Simulation summary

When H2 adsorbed on hydroxylated monoclinic ZrO2(-111), with 4.5 bridging OH per nm², carrying the product of O-H* + MoO2(acac)2 → O-MoO2(acac)* + Hacac (1.33 nm² slab cell, gas phase at 10 Pa) is calculated with transition-state theory on r2SCAN+rVV10 (remark: not checked against measurements), the lg θeq for molecular adsorption at 250 °C, with no reactions considered is -7.7.
We ran r2SCAN+rVV10 on the reaction O-H* + Ru(tmm)(CO)3 → O-Ru(CO)3(tmm·H)* (Ru(tmm)(CO)3 = tricarbonyl(trimethylenemethane)ruthenium) at a full inhibitor layer of (dimethylamino)trimethylsilane (bound by SiMe3(NMe2) + H* → SiC3H9* + C2H7N; 3.4 per nm²), less one molecule per cell, on Si(100)-(2×1):OH,H (one pair per dimer, OH confined to one side of the dimer row) (simulation cell cross-section 1.18 nm²) (remark: not checked against measurements) and found that its transition-state energy relative to the separated reactants is 0.88 eV, its activation barrier relative to the adsorbed state is 1.63 eV, its transition-state destabilization by the inhibitor (positive if raised), inhibited minus uninhibited surface at their respective best sites is 0.42 eV and its E(adsorbed products) − E(separated reactants) is 0.12 eV.
When the reaction Ru(EtCp)2 → C14H17Ru* + H* (by C-H scission; Ru(EtCp)2 = bis(ethylcyclopentadienyl)ruthenium) at a full inhibitor layer of butanethiol (bound by BuSH → C4H9S* + ½ H2; 5.9 per nm²), less one molecule per cell, on clean Cu(100) (simulation cell cross-section 1.01 nm²) is calculated with r2SCAN+rVV10 (remark: the reference layer relaxed to a lower form), the interatomic distance between the reacting carbon and hydrogen atoms at the transition state is 1.87 Å, the interatomic distance between the reacting hydrogen and copper atoms at the transition state is 1.46 Å and the interatomic distance between the reacting carbon and copper atoms at the transition state is 2.07 Å.
We ran transition-state theory on r2SCAN+rVV10 on tetraisopropoxohafnium adsorbed on a full inhibitor layer of bis(dimethylamino)dimethylsilane (bound by SiMe2(NMe2)2 + H* → SiC4H12N* + C2H7N; 1.7 per nm²), less one molecule per cell, on amorphous HfO2 surface with an OH density of 6.7 nm⁻² (1.19 nm² slab cell, gas phase at 10 Pa) (remark: not checked against measurements; crowded by its periodic images; one patch of a glass that a learned potential made; with estimated vibrations) and found that its lg θeq for molecular adsorption at 250 °C, with no reactions considered is -2.3.